DFT results

PbAl2HfO6 (P4/mmm, tetragonal) / GGA-PBEsol / cell volume per atom 10.2 Å3/atom